Simulation summary

We ran DD-PBE0 on HSE06 geometries on molybdenum incorporated on the hafnium sublattice in monoclinic hafnium(IV) oxide (charge +1, spin 1/2, about C1 symmetry, nucleus: Hf with 7 O at 2.03 to 2.24 Å, 3.29 Å from the atom with the most spin) (remark: hardly checked against measurements for such a metal; the isotropic part lacks core polarization) and found that its isotropic ¹⁷⁷Hf hyperfine coupling a is 9.21 MHz and its axial ¹⁷⁷Hf hyperfine coupling b (A∥ = a + 2b) is 0.52 MHz.